Computed values

Tellurium substituting for oxygen in monoclinic hafnium(IV) oxide (O site type: 3 × Hf at mean 2.08 Å, spin polarization 1 μB at q = +1 and 0 μB at q = 0) was studied in DD-r²SCAN (remark: it has rearranged away from the named sites; one charge is never the lowest (negative U)), where its ΔQ (+1/0) equals 3.74 amu^½ Å and its largest shift in atomic position between the relaxed +1 and 0 charge states equals 0.21 angstrom.

Within HISS, platinum substituting for silicon in zinc-blende Si$_{0.5}$Ge$_{0.5}$ in F$\bar{4}$3m (alloy with ordered site occupancy, spin-only moment 1 μ_B at charge state +1, 2 μ_B at charge state 0) (remark: the same atoms are lower as another defect; the spin is unsure) is found to have a ΔQ (+1/0) of 2.41 amu^½ Å and a largest shift in atomic position between the relaxed +1 and 0 charge states of 0.10 angstrom.

Ga on N's site in wurtzite GaN in P63mc (net spin 1 μB at charge +3 and 2 μB at charge +2, in a metastable form at charge +2) was studied in DD-r²SCAN (remark: one charge is never the lowest (negative U)), where its ΔQ (+3/+2) equals 10.02 amu^½ Å and its largest shift in atomic position between the relaxed +3 and +2 charge states equals 1.11 angstrom.

Platinum substituting for silicon in β-trisilicon tetranitride (spin state with total moment 1 μB for defect charge +1 and 0 μB for defect charge 0) was studied in r²SCAN, where its ΔQ (+1/0) equals 1.50 amu^½ Å and its largest shift in atomic position between the relaxed +1 and 0 charge states equals 0.08 angstrom.